With r2SCAN-D4//ωB97X-D3(BJ), we obtain for the gas-phase reaction Hf(MeCp)2(CH3)2 + Si(OH)2(OSiH3)2 → Hf(OSi(OH)(OSiH3)2)(MeCp)(CH3)2 + MeCpH (second reactant: a molecular model of a geminal silanol; surface modeled: silica; MeCpH: 1-methylcyclopentadiene) (remark: not checked against measurements) a reaction enthalpy at 298 K of -24.0 kJ/mol.
Calculations on the gas-phase reaction CHCNH2 → CHCNH + H with RPBE//PBE0-D3(BJ) yield a reaction enthalpy at 298 K of 318.1 kJ/mol.
Calculations on the gas-phase ligand exchange HfF4 + Al(CH3)3 → Hf(CH3)F3 + Al(CH3)2F with r2SCAN-D4//ωB97X-D3(BJ) (remark: not checked against measurements) yield a reaction enthalpy at 298 K of 13.5 kJ/mol.
With CCSD(T)//PBE0-D3(BJ), we obtain for the gas-phase reaction Sc(N(CH3)2)3 → Sc(N(CH3)2)2 + N(CH3)2 (remark: not checked against measurements) a reaction enthalpy at 298 K of 375.5 kJ/mol.
Calculations on the gas-phase reaction PtCl2 → PtCl + Cl with CCSD(T)//PBE0-D3(BJ) (remark: not checked against measurements; the program warned about an electronic state; spin-orbit coupling is treated only roughly) yield a reaction enthalpy at 298 K of 342.4 kJ/mol.
Calculations on the gas-phase reaction Ni(Me-amd)2 → Ni(Me-amd) + Me-amd (Me-amd: N,N'-dimethylacetamidinate) with RPBE//PBE0-D3(BJ) (remark: not checked against measurements) yield a reaction enthalpy at 298 K of 315.9 kJ/mol.
Calculations on the gas-phase insertion WCl5 + SiF2 → W(SiClF2)Cl4 with ωB97M-V//ωB97X-D3(BJ) (remark: this method missed its lab check on transition metals' reaction enthalpies; strong spin-orbit coupling is left out) yield a reaction enthalpy at 298 K of -142.8 kJ/mol, a Gibbs energy of reaction at 100 °C and 1 bar of -80.1 kJ/mol, a Gibbs energy of reaction at 200 °C and 1 bar of -62.9 kJ/mol, a Gibbs energy of reaction at 300 °C and 1 bar of -45.8 kJ/mol and a Gibbs energy of reaction at 400 °C and 1 bar of -28.9 kJ/mol.
With CCSD(T)//PBE0-D3(BJ), we obtain for the gas-phase reaction AlMe2(tBu) → AlHMe2 + Me2C=CH2 (remark: not checked against measurements) a reaction enthalpy at 298 K of 84.6 kJ/mol.
Calculations on the gas-phase reaction Ta(OMe)5 → TaH(OMe)4 + HCHO with ωB97M-V//PBE0-D3(BJ) (remark: not checked against measurements) yield a reaction enthalpy at 298 K of 213.0 kJ/mol, a Gibbs energy of reaction at 298 K and 1 bar of 167 kJ/mol, a Gibbs energy of reaction at 500 K and 1 bar of 134 kJ/mol and a Gibbs energy of reaction at 700 K and 1 bar of 103 kJ/mol.
Calculations on the gas-phase reaction BCl3 → BCl2 + Cl with ωB97M(2)//PBE0-D3(BJ) (remark: not checked against measurements) yield a reaction enthalpy at 298 K of 497.6 kJ/mol.
Calculations on the gas-phase reaction Ru(chd)(CO)2 + Si(NH2)(OSiH3)3 → RuH(NHSi(OSiH3)3)(chd)(CO)2 (second reactant: a molecular model of an amino group on oxide; surface modeled: silicon oxynitride; chd: 1,3-cyclohexadiene) with PW6B95-D3(BJ)//ωB97X-D3(BJ) (remark: not checked against measurements; the pair has a much lower bound form, so the molecule may stay on the site instead; a species has a lower, rearranged form; the path may end in a higher isomer of the product) yield a reaction enthalpy at 298 K of -0.6 kJ/mol.
Calculations on the gas-phase reaction Si(nPr)Cl3 → SiHCl3 + propene with r2SCAN-D4//PBE0-D3(BJ) (remark: not checked against measurements) yield a reaction enthalpy at 298 K of 140.1 kJ/mol.
Calculations on the gas-phase reaction HCl + Si(OH)3(Si(OH)3) → SiH(OH)3 + SiCl(OH)3 (second reactant: a molecular model of an oxygen vacancy, which is an Si-Si bond; surface modeled: silica) with PW6B95-D3(BJ)//ωB97X-D3(BJ) (remark: not checked against measurements) yield a reaction enthalpy at 298 K of -119.2 kJ/mol.
Calculations on the gas-phase silylation Al(CH3CH(CH3)O)(CH3)2 + SiH4 → Al(CH3CH(CH3)O)(SiH3)(CH3) + CH4 with PBE0-D3(BJ)//ωB97X-D3(BJ) (remark: not checked against measurements) yield a reaction enthalpy at 298 K of -12.3 kJ/mol.
Calculations on the gas-phase abstraction ScBr3 + H → ScBr2 + HBr with CCSD(T)//ωB97X-D3(BJ) (remark: the same calculation in ωB97M-V missed its lab check on transition metals' reaction enthalpies) yield a reaction enthalpy at 298 K of 79.9 kJ/mol.
Calculations on the gas-phase protolysis AlCl3 + HCOOH → Al(HCOO)Cl2 + HCl with PBE0-D3(BJ)//ωB97X-D3(BJ) yield a reaction enthalpy at 298 K of -49.8 kJ/mol.
With PW6B95-D3(BJ)//ωB97X-D3(BJ), we obtain for the gas-phase ligand exchange WOCl4 + Zn(C2H5)2 → WO(C2H5)Cl3 + Zn(C2H5)Cl (remark: not checked against measurements) a reaction enthalpy at 298 K of -73.5 kJ/mol.
Calculations on the gas-phase oxidative addition Ru(C2H5)Cp(CO) + CH3OH → RuH(C2H5)(CH3O)Cp(CO) with PW6B95-D3(BJ)//ωB97X-D3(BJ) (remark: the same calculation in ωB97M-V missed its lab check on transition metals' reaction enthalpies; a species has a lower, rearranged form) yield a reaction enthalpy at 298 K of 64.7 kJ/mol.
Calculations on the gas-phase reaction VCl4 + HF → VFCl3 + HCl with ωB97M-V//PBE0-D3(BJ) (remark: not checked against measurements) yield a reaction enthalpy at 298 K of -15.8 kJ/mol, a Gibbs energy of reaction at 298 K and 1 bar of -21 kJ/mol, a Gibbs energy of reaction at 500 K and 1 bar of -24 kJ/mol and a Gibbs energy of reaction at 700 K and 1 bar of -27 kJ/mol.
With PBE0-D3(BJ)//ωB97X-D3(BJ), we obtain for the gas-phase reaction SiH<sub>3</sub>N(CH<sub>3</sub>)<sub>2</sub> + CH<sub>3</sub>OH → SiH<sub>3</sub>OCH<sub>3</sub> + HN(CH<sub>3</sub>)<sub>2</sub> a reaction enthalpy at 298 K of -37.2 kJ/mol.
Calculations on the gas-phase reaction RhCl(PF3)2 + SiH4 → RhH(PF3)2 + SiH3Cl with CCSD(T)//PBE0-D3(BJ) (remark: not checked against measurements) yield a reaction enthalpy at 298 K of 15.3 kJ/mol.
Calculations on the gas-phase reaction CH3CH(OH)CH2NCH2 → CH3CH(CH2)OH + CH2N with optB88-vdW//PBE0-D3(BJ) (remark: not checked against measurements) yield a reaction enthalpy at 298 K of 305.0 kJ/mol.
With CCSD(T)//ωB97X-D3(BJ), we obtain for the reaction of AlF<sub>3</sub> with SiHCl<sub>3</sub> to form Al(SiCl<sub>3</sub>)F<sub>2</sub> and HF in the gas phase (remark: not checked against measurements) a reaction enthalpy at 298 K of 176.7 kJ/mol.
With CCSD(T)//PBE0-D3(BJ), we obtain for the gas-phase reaction Al(hfac)Cl2 → AlCl2 + hfac (hfac: hexafluoroacetylacetonate) (remark: not checked against measurements) a reaction enthalpy at 298 K of 574.2 kJ/mol.